compound  symmetry  case  theory  remark  result
La4Si2O7S3  I41/amd  V on La's site, site 16h at 0 0.01 0.34  r2SCAN with HSE06 band edges  further charges may be stable  emission FWHM at room temperature for electron capture in charge state 0 0.52 eV
Heusler Co2MnGa  Fm-3m  dilute Al solute  DFT-r2SCAN  it replaces Ga  solution enthalpy at the solid solubility limit 0.09 eV; ΔV -0.4 Å³ per solute atom
tetragonal yttrium nickel silicide (YNi₂Si₂)  #139  (001) surface, outermost layer Si, subsurface 2 Ni and, on the other side, outermost layer Y, subsurface Si  DFT-r2SCAN  -  average surface energy of the two slab faces 1.89 J/m^2; half the trace of the mean surface stress tensor (tensile positive) 0.4 N/m
tetragonal yttrium iron gallium carbide (Y₂FeGaC)  #123  (110) surface, outermost layer 2 Y, subsurface FeGaC and, on the other side, outermost layer FeGaC, subsurface 2 Y  DFT-r2SCAN  -  average surface energy of the two slab faces 1.82 J/m^2; half the trace of the mean surface stress tensor (tensile positive) 0.7 N/m
orthorhombic potassium niobium selenide (K₃NbSe₄)  #62  Ti(Nb) center  r2SCAN+rVV10 with HSE06 band edges  further charges may be stable  emission FWHM at room temperature for electron capture in charge state 0 0.42 eV
monoclinic indium aluminum nitride (InAl₃N₄)  #8  N(Al) center, Wyckoff position 2a (0.5, 0, 0.5)  r2SCAN with HSE06 band edges  further charges may be stable  zero-phonon energy for electron capture at a centre of charge +1 1.77 eV; relaxation energy for electron capture in charge state +1 0.71 eV; average phonon energy for electron capture in charge state +1 60 meV; Huang–Rhys factor (lower bound) for electron capture in the +1 charge state 11.8; classical barrier height Eb for radiationless electron capture at defect charge +1 0.40 eV; luminescence band maximum for radiative capture of an electron by the defect with charge +1 1.06 eV
cubic tantalum chromium carbide (Ta₃Cr₃C)  #227  (100) surface, outermost layer half a plane of Cr₂C₂, subsurface 2 Cr  DFT-r2SCAN  -  surface energy per unit area 3.73 J/m^2
rock-salt NaH  -  Schottky pair  DFT-r2SCAN  -  formation energy at infinite separation (fully ionized defects) 1.97 eV
tetragonal Bi₂OS₂  #129  F(O) center  DD-RSH-CAM  -  donor level (+1/0) above Ev 1.17 eV; donor level (+1/0) below Ec 0.00 eV
bonshtedtite (Na₃Fe(CO₃)(PO₄))  -  (010) surface, outermost layer half a plane of Na, subsurface O, from the bulk band edges  r2SCAN+U  -  electron affinity (EA) 0.17 eV
Cu2TiAl  Fm-3m  (110) surface, ending in Cu2TiAl over Cu2TiAl  DFT-r2SCAN  -  half the trace of the surface stress tensor (tensile positive) 2.3 N/m
Bi4Ru2O11  P-1  -  DFT-r2SCAN  -  magnetic moment 0.00 μ_B/atom
cubic yttrium boride (YB₁₂)  #225  Si in dilute solid solution  DFT-r2SCAN  it replaces B; with a chemical potential of -0.02 eV for the replaced atom  E_sol relative to the pure solute element 1.57 eV
tetragonal intermetallic Hf₂Pd (103)  #139  outermost layer Hf₂Pd, subsurface Hf₂Pd  DFT-r2SCAN  -  half the trace of the surface stress tensor (tensile positive) 1.8 N/m
Cu2HfTe3  P21/m  -  r2SCAN+rVV10  -  exfoliation energy 18.4 meV Å⁻²; E_exf per atom 69 meV/atom; exfoliation energy relative to a lower-energy bulk stacking 19.3 meV Å⁻²; monolayer IP 4.36 eV
orthorhombic AgAlP₂S₆  #43  N(S) center, Wyckoff position 16b at (0.02, 0.24, 0.5), most favourable chemical potential limit for the defect  r2SCAN with HSE06 band edges  -  formation energy E_f of the defect with charge +1 for a Fermi level at the top of the valence band 1.93 eV; formation energy E_f of the defect with charge 0 for a Fermi level at the top of the valence band 2.26 eV; formation energy E_f of the defect with charge -1 for a Fermi level at the top of the valence band 3.03 eV
monoclinic copper indium gallium selenide (Cu₃In₂GaSe₆)  #5  (001) surface, outermost layer Se, subsurface CuIn, from the bulk band edges  DFT-r2SCAN  -  electron affinity (EA) 4.81 eV
rhombohedral iridium fluoride (IrF₃)  #167  Fᵢ center  DFT-HSE06  -  acceptor level (0/-1) above Ev 1.50 eV; acceptor level (0/-1) below Ec 1.73 eV
Nb₀.₅₂₄Ta₀.₄₇₆Te₂  #12  disordered solid solution  r2SCAN+rVV10  -  E_f -0.49 eV per atom
orthorhombic barium yttrium copper oxide (Ba₂YCu₃O₇)  #47  (010) surface, outermost layer Ba₂YO₃, subsurface Cu₃O₄ and, on the other side, outermost layer Cu₃O₄, subsurface Ba₂YO₃  DFT-r2SCAN  -  average surface energy of the two slab faces 1.14 J/m^2; half the trace of the mean surface stress tensor (tensile positive) 2.4 N/m
Ba2TiNbO6  Fm-3m  -  r2SCAN+U  -  Ti atomic magnetic moment μ(Ti) 0.24 Bohr magnetons; Nb atomic magnetic moment μ(Nb) 0.12 Bohr magnetons
tetragonal Al₂Sn(BO₃)₂F₂  #141  self-trapped hole (STH)  DFT-r2SCAN  -  self-trapping energy 0.97 eV; level position above the VBM 2.31 eV; distortion energy E_dist 1.34 eV
orthorhombic intermetallic TbAl₄ (001)  #74  outermost layer half a plane of Al, subsurface TbAl  DFT-r2SCAN  -  Δz of surface Al (positive away from the slab center) -0.19 Å
orthorhombic ZnInON (010)  #26  outermost layer InO, subsurface ZnN  DFT-r2SCAN  -  surface energy per unit area 1.13 J/m^2
rhombohedral CdInPSe  #160  V(P) center, growth conditions most conducive to defect formation  r2SCAN+rVV10 with HSE06 band edges  further charges may be stable  defect formation energy at mid-gap 1.93 eV
monoclinic KPO₃NH₃ (011)  #14  outermost layer O, subsurface OH, from the bulk band edges  DFT-HSE06  -  ionization potential (IP) 6.98 eV
Dy2O3  P-3m1  Fe incorporated on the Dy sublattice  r2SCAN with HSE06 band edges  -  number of unpaired spins in the +3 charge state (4f electrons not counted) 2; number of unpaired spins in the +2 charge state (4f electrons not counted) 3; number of unpaired spins in the +1 charge state (4f electrons not counted) 4; number of unpaired spins in the 0 charge state (4f electrons not counted) 5; number of unpaired spins in the -1 charge state (4f electrons not counted) 4; number of unpaired spins in the -2 charge state (4f electrons not counted) 3
rhombohedral calcium yttrium zirconium oxide (CaY₂ZrO₆)  #146  N(O) center, Wyckoff position 9b at (0.01, 0.37, 0.78), most favourable chemical potential limit for the defect  r2SCAN with HSE06 band edges  -  formation energy E_f of the defect with charge +3 for a Fermi level at the top of the valence band -2.67 eV; formation energy E_f of the defect with charge +2 for a Fermi level at the top of the valence band -1.35 eV; formation energy E_f of the defect with charge 0 for a Fermi level at the top of the valence band 2.22 eV; formation energy E_f of the defect with charge -1 for a Fermi level at the top of the valence band 4.56 eV
orthorhombic strontium cerium oxide (Sr₂CeO₄)  #55  (010) surface, outermost layer O, subsurface Sr, from the bulk band edges  DFT-r2SCAN  -  electron affinity (EA) 1.71 eV
triclinic La₂W₂O₉  -  C(O) center, 2i, frac. coords. 0.49 0.15 0.72, growth conditions minimizing the defect's E_form  r2SCAN with HSE06 band edges  further charges may be stable  formation energy E_f of the defect with charge +4 for a Fermi level at the top of the valence band -7.62 eV; formation energy E_f of the defect with charge +3 for a Fermi level at the top of the valence band -4.53 eV; formation energy E_f of the defect with charge +2 for a Fermi level at the top of the valence band -2.12 eV; formation energy E_f of the defect with charge +1 for a Fermi level at the top of the valence band 1.08 eV; formation energy E_f of the defect with charge 0 for a Fermi level at the top of the valence band 3.92 eV; formation energy E_f of the defect with charge -1 for a Fermi level at the top of the valence band 7.61 eV
triclinic rubidium manganese oxide (RbMnO₂)  #2  (110) surface, outermost layer Rb, subsurface Rb  r2SCAN+U  -  Δz of surface Rb (positive away from the slab center) -0.02 Å
Cr₀.₅V₀.₅  #229  disordered solid solution  DFT-r2SCAN  -  cell volume per atom 12.8 Å³ per atom